With DFT-r2SCAN, we obtain for CsNaSnF₆ in P312 a field gradient Vzz (Cs) of -6.44 ×10²¹ V/m², a field gradient's asymmetry (Cs) of 0.00, a quadrupole coupling size (Cs) of 0.534 MHz, a highest NQR line (Cs) of 0.114 MHz, a field gradient Vzz (Na) of 0.58 ×10²¹ V/m² and a field gradient's asymmetry (Na) of 0.00.
With DFT-r2SCAN, we obtain for MgAuZn in P-62m a states at Fermi level with spin-orbit coupling of 0.24 per eV per atom.
With DFT-r2SCAN, we obtain for Nb4InGeC2 in P-6m2 a states at the Fermi level of 0.41 per eV per atom.
Calculations on Zr₅PdBi₃ in P6₃/mcm with DFT-r2SCAN yield a states at the Fermi level per eV per atom of its element (Zr 4d) of 0.89, a states at the Fermi level per eV per atom of its element (Pd 4d) of 0.28, a states at the Fermi level per eV per atom of its element (Bi 6s) of 0.012 and a states at the Fermi level per eV per atom of its element (Bi 6p) of 0.091.
Calculations on Na₄Ni₃Sb₂O₁₀ in C2/m with r2SCAN+U yield a largest spin moment within a sphere of 1.69 μB.
With DFT-r2SCAN, we obtain for TaWB2 in Amm2 a formation energy of -0.64 eV per atom.
With r2SCAN+rVV10 shifted to the HSE06 gap, we obtain for C₂₀H₁₅NO in P-1 a refractive index at 589 nm (at 18° from a) of 1.70, a refractive index at 589 nm (at 23° from b) of 2.28 and a refractive index at 589 nm (at 35° from c) of 2.45.
Calculations on BaIr2PdGa4 in R-3m with DFT-r2SCAN yield a quadrupole coupling size (Pd) of 12.5 MHz and a highest NQR line (Pd) of 3.74 MHz.